Computed values

1. C (Fd-3m), Na on C's site, charge -1, spin 1, about C2v symmetry, nucleus: C with 4 C at 1.52 to 1.54 Å, 3.65 Å from the atom with the most spin, mean of 6 alike: HSE ¹³C hyperfine tensor eigenvalue with the smallest absolute value 4.08 MHz, middle principal component of the carbon-13 HFC tensor (ordered by magnitude) 4.23 MHz, largest-magnitude principal value of the ¹³C hyperfine tensor 6.70 MHz, core polarisation term of the ¹³C isotropic HFCC -0.64 MHz
2. 4H-SiC, Au(Si) defect, 4H polytype, charge 0, spin 3/2, on the hexagonal site of Si, about C3v symmetry, nucleus: C with 3 Si at 1.85 Å and 1 Au at 2.13 Å, 2.13 Å from the atom with the most spin: HSE ¹³C hyperfine tensor eigenvalue with the smallest absolute value 3.88 MHz, middle principal component of the carbon-13 HFC tensor (ordered by magnitude) 3.88 MHz, largest-magnitude principal value of the ¹³C hyperfine tensor 35.8 MHz, core polarisation term of the ¹³C isotropic HFCC -13.8 MHz